DFT results

With WC, we obtain for NiSiP2 (P-4m2) (ordered C222 structure) a density of states within about 0.4 eV of the Fermi level of 0.407 states/eV per atom.
With PBEsol, we obtain for AgIn5 (I4/mcm) (at a pressure of 2 GPa) a density of states within about 0.4 eV of the Fermi level of 0.357 states/eV per atom.